Within PBE+D3(BJ), a two-dimensional crystal of monoclinic ZrPtSe$_2$Te$_2$ (space group Pm, monoclinic) (1L nanosheet) is found to have a calculated band gap of 0.1 eV.